{"compound": "Ru(0001), with a quarter layer of O in hcp hollows (2×2)", "system": "band of the symmetric N-C stretch of CH3 bonded to N (4 modes per cell) at the reacting site after the step Hf(NMe2)4 → Hf(NMe2)3* + NMe2*, 1.0 nm² cell", "method": "r2SCAN+rVV10", "remark": "such values missed their lab check in r2SCAN+rVV10; the product may have lower forms", "intensity-weighted mean harmonic frequency [1/cm]": 973, "harmonic frequency ω of the deuterated analog (D for H) [1/cm]": 840}
{"compound": "aluminium nitride (AlN)", "system": "Ge(Al)–Zr(Al) pair, in its lowest form at each charge", "method": "r2SCAN", "remark": "not checked against measurements", "transition level ε(0/1-) measured from the VBM [eV]": 3.87, "pressure coefficient of ε(0/-1) − E_V [meV/GPa]": 7, "shift per unit pressure of the (0/-1) trap depth measured from the conduction band edge, E_C − E_T [meV/GPa]": 36}
{"compound": "reaction ZrCp2Cl2(g) + 2 SiH4(g) → ZrSi2(s) + 2 CpH(g) + 2 H2(g) + 2 HCl(g)", "method": "r2SCAN+rVV10//rev-vdW-DF2", "remark": "this method missed its lab check, putting depositions too far uphill", "ΔE_rxn (electronic) [eV]": 3.48, "reaction free energy at 200 °C with each gas at 1 bar [eV]": 1.56, "reaction free energy at 300 °C with each gas at 1 bar [eV]": 1.18, "reaction free energy at 400 °C with each gas at 1 bar [eV]": 0.79}
{"compound": "m-zirconium oxide", "system": "point defect Fe(Zr), net spin 4 μB at charge 0 and 5 μB at charge -1", "method": "HSE06", "remark": "the spin is unsure; the host also self-traps holes; from an extrapolated curve; such barriers missed their lab check, and real ones can be far lower", "classical barrier for hole capture at charge state -1 (configuration-coordinate diagram) [eV]": 0.01, "ΔE_b for h⁺ capture (Marcus), initial charge state -1 [eV]": 0.02}
{"compound": "Bi_i in amorphous Hf41Si11N48", "system": "relaxed from the largest voids, mean over sites", "method": "RPBE on r2SCAN geometries", "remark": "the same calculation in r2SCAN missed its lab check; a learned potential made the glass; single hops understate the barrier to diffusion", "lowest single-hop migration barrier [eV]": 1.15, "E_sol at the saddle point of the easiest hop, referenced to bulk Bi [eV]": 3.32}
{"compound": "silicon(IV) oxide (SiO2)", "system": "Si recoil, α-quartz structure, bonded to 4 O, 180-atom cell at 0 K, kicked along [-0.06 -0.94 1 0.29], 48° from pointing at a bonded neighbour, on a line that passes 1.2 Å from the O atom 1.1 Å ahead", "method": "r2SCAN molecular dynamics", "peak kinetic energy of any non-PKA atom (35.7 eV recoil) [eV]": 2.7}
{"compound": "tin solute at the Σ3[1-10](112) symmetrical tilt grain boundary in body-centered cubic tungsten", "system": "one solute atom per 0.74 nm²", "method": "r2SCAN", "remark": "this method missed its lab check", "segregation energy at the most stable site, relative to a substitutional site in bulk W (negative = favorable segregation) [eV]": -0.46}
{"compound": "zinc-blende carborundum", "system": "point defect Rh(Si), 3C polytype, charge 0, spin 1/2, about C3v symmetry, nucleus: C with 3 Si at 1.86 Å and 1 Rh at 2.03 Å, 2.03 Å from the atom with the most spin", "method": "r2SCAN on HSE06 geometries", "Voronoi spin population of the atom [electrons]": 0.162}
{"compound": "bare InP(110)", "system": "Cl atom (in Cl3Si; bonded to Si; Cl-Si 2.06 Å; one of 2 alike) of the adsorbed product of the step Si2Cl6 → SiCl3* + SiCl3* (SiCl3 = trichlorosilyl), coverage 0.68 per nm²", "method": "HSE06 ΔSCF on r2SCAN+rVV10 geometries", "remark": "its lab check passed, but had no case like this; the product may have lower forms", "BE(Cl 2p3/2) relative to E_vac of the surface prior to adsorption (single-line experimental calibration) [eV]": 204.30}
{"compound": "tantalum trialuminide (TaAl3)", "space_group": "I4/mmm", "system": "D022 structure, in hydrostatic tension", "method": "r2SCAN", "Ta-Al bond length (most elongated bond) at an average linear strain of 10% [angstrom]": 3.152, "Ta-Al bond length (most elongated bond) at an average linear strain of 12% [angstrom]": 3.212, "Ta-Al bond length (most elongated bond) at an average linear strain of 14% [angstrom]": 3.272, "Ta-Al bond length (most elongated bond) at an average linear strain of 16% [angstrom]": 3.334, "Ta-Al bond length (most elongated bond) at an average linear strain of 18% [angstrom]": 3.395, "Ta-Al bond length (most elongated bond) at an average linear strain of 20% [angstrom]": 3.459}
{"compound": "an adlayer of CN on Rh(100)", "system": "1.16 nm² cell", "method": "rev-vdW-DF2", "integral formation energy per adsorbate at 13.8 nm⁻² coverage, vs. CH4(g), NH3(g) and H2(g) [eV]": 3.12}
{"compound": "transition state for the gas-phase protolysis reaction Ga(C2H5)I2 + HI → GaI3 + C2H6", "system": "singlet path", "method": "ωB97X-D3(BJ)", "length of the developing hydrogen–carbon bond [angstrom]": 1.60, "Mayer bond order of the forming H-C bond": 0.20}
{"compound": "gallium monophosphide (GaP)", "system": "point defect Cr(Ga), in its lowest form at each charge", "method": "DD-r2SCAN", "remark": "not checked against measurements", "lowest principal value of the force dipole tensor at defect charge q = 0 (positive when it dilates the crystal) [eV]": -2.1, "middle principal value of the elastic dipole tensor P_ij at q = 0 (positive = expands the crystal) [eV]": -1.7, "highest principal component of the elastic dipole tensor, P_max (charge state 0, positive for expansion of the host) [eV]": 4.9}
{"compound": "the reaction SiH3CH3* → SiH2CH3* + H* on Si-terminated tetragonal MoSi2(112) precovered with 2.4 (CH3)3CN per nm²", "system": "1.65 nm² cell", "method": "RPBE//rev-vdW-DF2", "reverse barrier height, E_b,rev, from products at infinite separation on the surface [eV]": 1.90, "energy of the activated complex relative to the reactant in the gas phase [eV]": 2.00}
{"compound": "Cl diffusion along the Σ9 (114)[1-10] symmetric tilt grain boundary in bcc Mo", "method": "PBEsol", "remark": "the same calculation in r2SCAN missed its lab check", "Q ∥ [1-10] (incl. any defect formation) [eV]": 1.23, "Q ∥ [22-1] (incl. any defect formation) [eV]": 3.07, "change in diffusion activation energy from bulk to boundary (direction of lowest activation energy) [eV]": -1.93, "lowest grain-boundary diffusion activation energy relative to bulk, including the segregation energy [eV]": -4.25}
{"compound": "single adatom of W on Cu(111) with one quarter of its top-layer sites taken by Ti", "method": "r2SCAN+rVV10", "remark": "this method missed its lab check on metal adatoms; the adatom is metastable, as it's lower once it enters or rearranges the surface; the added element's arrangement is assumed", "adatom binding energy relative to the free atom (negative = bound) [eV]": -3.844}
{"compound": "Pd(111) surface, no adsorbates or surface termination groups", "system": "reaction TiCl4 → TiCl3* + Cl* (dissociative adsorption), 1.05 nm² cell", "method": "RPBE//r2SCAN+rVV10", "remark": "r2SCAN+rVV10 missed its lab check on barriers; its electronic state is in doubt", "E_a (relative to the adsorbed state) [eV]": 0.18, "E_TS − E(separated reactants) [eV]": 0.50, "backward reaction barrier [eV]": 0.41, "effective energy barrier (largest climb from any state to any later state on the path) [eV]": 0.50}
{"compound": "1.3×10²¹ cm⁻³ V-doped SiC (polytype 4H, P63mc, C-site dopant fraction 2.78%)", "system": "periodic array of neutral dopants, site beside 4 Si (hexagonal), at the undoped r2SCAN lattice, site symmetry m, no spin-orbit coupling", "method": "TASK on r2SCAN geometries", "remark": "not checked against measurements; another form is close in energy, and other methods may prefer it", "calculated average energy of the second-lowest majority-spin V d gap state above the VB edge [eV]": 1.61, "calculated bottom of the second-lowest majority-spin V d level in the gap (above the valence band edge) [eV]": 1.36, "calculated top of the second-lowest majority-spin V d level in the gap (above the valence band edge) [eV]": 1.80, "occupation of the second-lowest V d gap level in the majority-spin channel [%]": 100, "share on V of the second-lowest majority-spin V d level in the gap [%]": 70}
{"compound": "Si interstitial near the SiO2/Si3N4 interface", "system": "2.3 Å into the amorphous Si3N4 from interface 1, bonded to 2 N at charge +2, bonded to 1 N + 3 Si at charge -2, Fermi level at the VBM of amorphous Si3N4, against Si", "method": "HSE06", "remark": "one site in one model; not checked against measurements", "defect formation energy E_f for q = 0 [eV]": 2.56}
{"compound": "glassy ZrF4", "system": "reaction ZrBr2* + F* + SiBr4(g) → ZrBr3* + SiFBr3(g) at a top Zr atom (originally bonded to 6 F), 1.39 nm² cell", "method": "rev-vdW-DF2//r2SCAN+rVV10", "remark": "not checked against measurements; a state may be metastable; one site of one small amorphous model", "ΔE of ligand uptake [eV]": 0.33}
{"compound": "hydroxylated α-Al2O3(0001) surface with 15.3 nm⁻² of bridging OH", "system": "reaction O-H* + Pt(MeCp)Me3 → O-Pt(MeCp)Me2* + CH4 (first ligand exchange), 1.37 nm² cell", "method": "r2SCAN+rVV10", "calculated thin-slab band gap including surface states before the reaction [eV]": 4.96, "calculated final-state band gap E_g of the thin slab (with surface states, without any gas-phase product) [eV]": 3.26}
{"compound": "initially bare GaAs(110), after adsorbing 13.3 O per nm²", "system": "removal of one surface atom as GaO(g), 1.35 nm² cell", "method": "r2SCAN+rVV10", "remark": "not checked against measurements; a rebuilt layer, which a real surface needn't reach; an upper bound", "removal energy at the easiest site found, with any ligands taken from the surface [eV]": 5.53}
{"compound": "Co adatom on clean wz-ZnO(10-10), single-adatom limit", "method": "HSE06//r2SCAN+rVV10", "remark": "the same calculation in r2SCAN+rVV10 missed its lab check on barriers; functionals disagree on its spin", "adatom migration barrier for hopping in the most favorable direction [eV]": 0.496, "adatom migration barrier for hopping in the second most favourable direction [eV]": 1.335}
{"compound": "a-Ga-Zn-O (cation ratio Ga:Zn = 1:5)", "system": "Zn atom (bonded to 4 O; 2.55 Å from the defect) at an O vacancy (charge +2; the missing O was bonded to 4 Zn; nearest metals Zn at 2.1 Å, Zn at 2.4 Å, Zn at 2.6 Å, Zn at 3.0 Å and Ga at 3.2 Å)", "method": "r2SCAN", "remark": "such values missed their lab check; a learned potential made the glass; includes a lasting rearrangement of the glass; the sign means little, as η is near 1", "nuclear quadrupole coupling constant C_Q of ⁶⁷Zn [MHz]": 37.4, "asymmetry parameter of the nuclear quadrupole interaction": 0.91}
{"compound": "the reaction CH3CHCH2N(CH3)CH3* → CH3CHCH2* + N(CH3)2* on Al-terminated Ni2Al3(10-11)", "method": "harmonic transition-state theory on optB88-vdW//rev-vdW-DF2", "remark": "the same calculation in rev-vdW-DF2 missed its lab check on barriers", "log10 of the forward rate constant in s⁻¹ at 200 °C": 3.8, "log10 of the forward rate constant in s⁻¹ at 300 °C": 5.8, "log10 of the forward rate constant in s⁻¹ at 400 °C": 7.2, "log10 of the reverse rate constant in s⁻¹ at 300 °C, per site at unit coverages": -4.4}
{"compound": "non-crystalline In–Ga–Zn oxide with [In]:[Ga]:[Zn] = 5:1:3", "system": "Zn atom (bonded to 4 O at 1.94 to 2.08 Å), defect-free, quenched sample 5", "method": "r2SCAN", "remark": "such values missed their lab check; a learned potential made the glass", "nuclear quadrupole coupling constant C_Q of ⁶⁷Zn [MHz]": 40.6, "asymmetry parameter of the nuclear quadrupole interaction": 0.14}
{"compound": "reaction TiF4(g) + 3/2 (CH3)3CNH2(g) → TiN(s) + CH3C(CH2)CH3(g) + 1/2 CH3C(CH3)NH(g) + 1/6 CH3CHCH2(g) + 4 HF(g)", "method": "r2SCAN+rVV10//rev-vdW-DF2", "remark": "this method missed its lab check, putting depositions too far uphill", "ΔE_rxn (electronic) [eV]": 4.46, "reaction free energy at 200 °C with each gas at 1 bar [eV]": 2.09, "reaction free energy at 300 °C with each gas at 1 bar [eV]": 1.65, "reaction free energy at 400 °C with each gas at 1 bar [eV]": 1.21}
{"compound": "a 4-atom Re cluster on bare monoclinic HfO2(-111)", "system": "lowest form found, unreacted with the surface", "method": "HSE06+D3(BJ)//r2SCAN+rVV10", "remark": "the same calculation in r2SCAN+rVV10 missed its lab check; rests on an intact structure that is metastable against reacting with the surface", "average adatom–adatom binding energy per atom of the cluster, isolated-adatom reference (positive = attractive) [eV]": 2.61, "cluster binding energy per atom with respect to atoms in vacuum (> 0 if bound) [eV]": 4.35, "E_frag (2 + 2 atoms, fragments adsorbed) [eV]": 4.61}
{"compound": "amorphous In-Ga-Zn oxide (In:Ga:Zn = 3:2:1)", "system": "O atom (bonded to 3 In; 3.63 Å from the defect) at interstitial H (charge -1; as H on metal; nearest metals In at 1.8 Å, In at 1.9 Å, In at 2.7 Å, In at 3.0 Å and Zn at 3.2 Å)", "method": "r2SCAN", "remark": "such values missed their lab check; a learned potential made the glass; usually not the lowest form at this charge", "oxygen-17 quadrupolar coupling C_Q [MHz]": 5.39, "asymmetry parameter of the nuclear quadrupole interaction": 0.39}
{"compound": "hydroxylated rutile SnO2(110) with 4.7 terminal and 4.7 bridging OH groups per nm²", "system": "reaction O-H* + TiCl4 → O-TiCl3* + HCl (first ligand exchange), 1.29 nm² cell", "method": "RPBE//r2SCAN+rVV10", "remark": "r2SCAN+rVV10 missed its lab check on barriers; includes a rearrangement after desorption; sensitive to the slab's thickness; the saddle may be that of another motion", "overall kinetic barrier for reaction and desorption (largest cumulative climb between any state and a later one) [eV]": 0.80}
{"compound": "P-substituted ZnTe (F-43m, 3.12% P occupancy on the Te site, 5.6×10²⁰ cm⁻³)", "system": "periodic array of neutral dopants, at the undoped r2SCAN+rVV10 lattice, no spin-orbit coupling", "method": "LAK on r2SCAN geometries", "remark": "the same calculation in HSE06 missed its lab check", "calculated shift in bandgap energy from the undoped to the doped crystal (host-like band edges) [eV]": -0.037}
{"compound": "slab model of the tetragonal Hf0.5Zr0.5O2 (100) surface (P42/nmc, free-standing, 8 cation layers)", "system": "indexed on a 3.6 × 3.6 × 5.2 Å cell, Hf and Zr in alternate planes, with 3 HF taken up on each face per 37 Å² cell", "method": "r2SCAN+rVV10", "remark": "not checked against measurements; the bare film is only metastable; it may have no barrier to the lower form; sensitive to the arrangement of H; only metastable", "ionisation energy change ΔIE from the bare film (bulk band-edge reference, two-face average) [eV]": 0.41}